Simulation summary

- monoclinic HfGeZrTiO8 (space group P2): HSE06 (remark: doubtful: it includes the strain energy of another functional's geometry) mixing enthalpy with respect to C222 Hf2ZrTiO8 and C222 Ge2ZrTiO8 10.71 meV atom⁻¹